ordered ScSe0.5S0.5 (space group P63/mmc, no. 194), spin-orbit: if heavy; DFT-r2SCAN; ρ_ph(300 K) along the best-conducting direction (r2SCAN, SOC-corrected where applicable) 33.57 μΩ·cm; resistivity anisotropy ρ_max/ρ_min (r2SCAN, with any spin-orbit correction) 2.89; resistivity due to phonon scattering at 77 K, calculated with Ziman's formula 5.09 μΩ·cm; phonon-limited TCR at room temperature (r2SCAN, including any SOC correction) 0.380 % per K; electron transport relaxation time τ_tr at room temperature (Drude model, r2SCAN, incl. any SOC correction) 17.0 fs; plasma frequency (r2SCAN, with any SOC correction) 2.59 eV
Ni2AlSi3 (space group R3m); DFT-r2SCAN; ρ_ph(300 K) along the best-conducting direction (r2SCAN, SOC-corrected where applicable) 5.34 μΩ·cm